Task: estimate the transition-state theory on r2SCAN+rVV10 with PBEsol's prefactor result for a single Au adatom at an A step (with a square microfacet) of Pd(111) (remark: this method missed its lab check on barriers; the slab's magnetism may be an artefact; only a scale, as the barrier is under 3 kT).
Answer: adatom jump rate per path on the terrace at 250 °C 7.3e+10 s⁻¹ and adatom jump rate per path on the terrace at 400 °C 1.4e+11 s⁻¹

Task: estimate the DFT-r2SCAN result for a Zn atom (with a share of the trapped electrons; neighbours O at 2.03, 2.03 and 2.10 Å; nearest metal Ga at 2.49 Å; 1.74 Å from the defect) at an O vacancy holding one H (charge -1; as H on metal; the missing O was bonded to 1 Ga and 2 Zn; nearest metals Ga at 1.6 Å, Zn at 1.7 Å, Zn at 2.3 Å, Zn at 3.1 Å and Zn at 3.2 Å) in amorphous In-Ga-Zn oxide (In:Ga:Zn = 1:1:4) (remark: a learned potential made the glass; metals trap two of the electrons, and in HSE06 such forms are almost never as stable as charge +1).
Answer: increase in s-electron count within the atomic sphere relative to the same atom without the defect 0.07

Q: What does ωB97M-V/SMD//B3LYP-D4 give for the attack of water on SiF3-OHf(OH)3 (a cluster representing hafnium silicate) that breaks the Si–O bond in aqueous solution (associative mechanism, in pure water, 3 extra water molecules treated explicitly) (remark: this method missed its lab check; includes the metal's uptake of water; the metal may hold too few waters; forms with a further bridge, which can be much lower, were left out)?
A: The electronic energy of the pre-reaction complex with respect to the separated reactants is -106.9 kJ mol⁻¹, the ΔEel(separated reactants → TS1, Si–O formation + H transfer) is -86.5 kJ mol⁻¹, the ΔE_elec of the first intermediate (adduct) vs. separated reactants is -123.8 kJ mol⁻¹, the electronic energy change from the isolated reactants to transition state 2 (2 transfers of hydrogen) is -78.6 kJ mol⁻¹, the E_elec rel. to isolated reactants (2nd intermediate, adduct) is -110.8 kJ mol⁻¹ and the electronic energy of TS3 (Si–O bond formation) relative to separated reactants is -80.1 kJ mol⁻¹.

Task: estimate the r2SCAN+rVV10 result for perovskite BaTiO3 with 1 Ba replaced by Sr and 1 Ti by Zr in a supercell of 8 formula units (one stress-free SQS supercell, R3m symmetry, apc ≤ bpc ≤ cpc) (remark: not checked against measurements; includes local shifts around the defects).
Answer: average a-axis polar displacement of titanium atoms 0.104 Å, mean Ti polar displacement along the b axis 0.104 Å and average polar shift of Ti in the c direction 0.104 Å